Computed values

Crystal & System & Functional & Remark & Result \\
\hline
Br-Ge(100) surface (2×1, 1 Br on each dimer atom) & etch step (*Ge)GeBr3 + HBr(g) → *GeH + GeBr4(g) (HBr breaking the last Ge-Ge back bond; once the site has reacted with 2 HBr), computational cell spanning 1.28 nm² in the surface plane & HSE06-D3(BJ)//r²SCAN+rVV10 & includes the strain of a crowded layer; its k-points omit Γ, so the gap may be too wide; may include the relief of strain in an etched pit & computed gap of the thin slab with its surface states (after the step, with any gaseous product gone) 1.78 eV; highest occupied level of the slab (after the step, with any gaseous product gone, relative to vacuum) -6.31 eV; lowest unoccupied level of the slab (after the step, with any gaseous product gone, relative to vacuum) -4.53 eV \\
F-Si(100) surface (2×1, 1 F on each dimer atom) & etch step F2(g) → F (on a further Si) + F (on the site's neighbour Ge and the site's own Si), with the surface's Ge-Si (the named bond) parted (the first reaction of F2 near the Si-Ge back bond of (*Ge)2(*GeF)SiF; Ge in place of three of the site's Si neighbours), computational cell spanning 1.18 nm² in the surface plane & HSE06-D3(BJ)//r²SCAN+rVV10 & its k-points omit Γ, so the gap may be too wide & computed gap of the thin slab with its surface states (before the step) 1.89 eV; highest occupied level of the slab (before the step, relative to vacuum) -7.17 eV; lowest unoccupied level of the slab (before the step, relative to vacuum) -5.28 eV; computed gap of the thin slab with its surface states (with the products adsorbed) 1.53 eV \\
a-Si$_3$N$_4$ slab carrying 4.3 F and 4.3 NH per nm² of surface & etch step (*N)3SiF + CH3F(g) → (*N)2SiF2 + *N(CH3) (CH3F breaking the Si-N back bond), attack on the 1.80 Å bond of the Si with pre-reaction bonds to F (1.58 Å) and N (1.73, 1.77, 1.80 Å), in a cell of 1.16 nm² & HSE06-D3(BJ)//r²SCAN+rVV10 & its edge-sharing tetrahedra may be unusually reactive; one patch of a glass that a learned potential made; one site of one small amorphous model; the surface is metastable, as it has a lower form & computed gap of the thin slab with its surface states (with the products adsorbed) 5.03 eV \\
(100) surface of Si$_{0.5}$Ge$_{0.5}$ in the 2×1 reconstruction with one H at each end of every dimer & etch step (*Ge)(*Si)(*SiH)GeH + H2O2(g) → (*Ge)(*Si)GeH(OH) + *SiH(OH) (H2O2 breaking the Ge-Si dimer bond), bond cleavage at the Ge initially bound to H (1.54 Å), Si (2.40 Å), Si (2.46 Å) and Ge (2.44 Å), the broken bond being 2.46 Å long, 1.22 nm² cell & HSE06-D3(BJ)//r²SCAN+rVV10 & its k-points omit Γ, so the gap may be too wide; one random arrangement of the alloy & computed gap of the thin slab with its surface states (before the step) 2.07 eV; highest occupied level of the slab (before the step, relative to vacuum) -5.26 eV; lowest unoccupied level of the slab (before the step, relative to vacuum) -3.19 eV; computed gap of the thin slab with its surface states (after the step, with any gaseous product gone) 2.11 eV; highest occupied level of the slab (after the step, with any gaseous product gone, relative to vacuum) -5.28 eV; lowest unoccupied level of the slab (after the step, with any gaseous product gone, relative to vacuum) -3.18 eV \\